First-principles data

formula, functional, triplet-state energy [eV]
"substitutional carbon complex at sites B(-1,-1), B(-1,-2), N(-1,-2) and N(-1,0) in hexagonal boron nitride under an applied strain of (+2%, +2%)", ΔSCF with r2SCAN, 0.995